DFT results

According to r²SCAN+D3(BJ), Sc2Lu2S4BrCl3 in #42 has a volumetric mass density of 4.209 g/cc, a ⟨dNN⟩ of 2.577 Å, an a-axis lattice constant of 7.562 Å, a b-axis lattice constant of 10.35 Å, a lattice parameter c of 15.21 Å and a mean separation ⟨d⟩ between bromine and its 2 closest neighbors of 2.724 Å.
At the DFT-r2SCAN level, Sn2GePb5 in #156 shows a volumetric mass density of 7.411 g/cc, a ⟨dNN⟩ of 2.874 Å, an a-axis lattice constant of 4.728 Å, a lattice parameter c of 15.58 Å and an average nearest-neighbor distance at the 4-coordinate Pb site of 2.921 Å.
At the DFT-r2SCAN level, ZnCd2Se3 in #156 shows a volumetric mass density of 5.455 g/cc, a ⟨dNN⟩ of 2.552 Å, an a-axis lattice constant of 4.215 Å, a lattice parameter c of 10.43 Å and an average nearest-neighbor distance at the 4-coordinate Se site of 2.592 Å.
At the DFT-r2SCAN level, PtLa2Ge3 in #44 shows a volumetric mass density of 8.225 g/cc, a ⟨dNN⟩ of 2.727 Å, an a-axis lattice constant of 4.313 Å, a b-axis lattice constant of 4.366 Å, a lattice parameter c of 14.81 Å and an average nearest-neighbor distance at the 3-coordinate Ge site of 2.493 Å.
According to DFT-r2SCAN, W2TaMo2N5 in #156 has a volumetric mass density of 13.10 g/cc, a ⟨dNN⟩ of 2.172 Å, an a-axis lattice constant of 2.877 Å, a lattice parameter c of 14.33 Å and an average nearest-neighbor distance at the 6-coordinate Mo site of 2.206 Å.
At the DFT-r2SCAN level, AlBaSb2O8 in #164 shows a volumetric mass density of 4.496 g/cc, a ⟨dNN⟩ of 1.945 Å, an a-axis lattice constant of 5.646 Å, a lattice parameter c of 7.168 Å and an average nearest-neighbor distance at the 4-coordinate Sb site of 1.865 Å.
At the DFT-r2SCAN level, Al2BSb3 in #119 shows a volumetric mass density of 4.646 g/cc, a ⟨dNN⟩ of 2.519 Å, an a-axis lattice constant of 4.128 Å, a lattice parameter c of 18.04 Å and an average nearest-neighbor distance at the 4-coordinate Sb site of 2.558 Å.
According to DFT-r2SCAN, CdCs2Cl2Br2 in #139 has a volumetric mass density of 4.012 g/cc, a ⟨dNN⟩ of 2.955 Å, an a-axis lattice constant of 5.347 Å, a lattice parameter c of 17.63 Å and an average nearest-neighbor distance at the 9-coordinate Cs site of 3.693 Å.